- ZnPa2Si2 (100) surface (P4/mbm, No. 127): r²SCAN surface energy 1.47 J m⁻²
- CuGe2O5 (Pmma): r²SCAN volume per atom 13.1 Å³/atom
- VMg5O6 (R-3m, No. 166): r²SCAN volume per atom 9.4 Å³/atom
- La2PtAs2 (P63/mmc): r²SCAN volume per atom 25.4 Å³/atom
- Ta2EuS6 (I4/mmm, No. 139): r²SCAN density 4.89 g/cm³, ΔE vs. competing phases 179 meV per atom, energy of cohesion 5.21 eV per atom, electronic DOS g(EF) 0.42 per eV per atom
- MoSc4N4 (I4/mmm, No. 139): r²SCAN largest site-resolved magnetic moment 1.11 Bohr magnetons, magnetisation μ0M 0.00 T, absolute value of the spin polarization at EF 0.00 %, ferromagnetic stabilization energy relative to the lowest competing magnetic order -189 meV per magnetic atom
- BiOF (I41md, No. 109): r²SCAN ΔEf -1.72 eV per atom
- Ni4VTa (P4/mmm, No. 123): r²SCAN density 10.64 g/cm³, ΔE vs. competing phases 59 meV per atom, energy of cohesion 5.44 eV per atom, electronic DOS g(EF) 0.44 per eV per atom
- Mn2CrTi2C2 (I4/mmm, No. 139), double counting: fixed, bands: r2scan, kelvin: 600: r2SCAN+DMFT at 600 K with a fixed double counting proportion of states on the magnetic ions at the poorer edge of the DMFT band gap, defined as 0 if the gap is absent or set by a broad band 0.00 %
- NbZr2SrN5 (Pnma, No. 62): r²SCAN theoretical band gap 1.11 eV
- GaSe (010) surface (P21/c, No. 14): r2SCAN+rVV10 surface energy 0.43 J m⁻²
- NiLa3BSe7 (P63, No. 173): r²SCAN shear modulus 28 GPa, Young's modulus of elasticity 72 GPa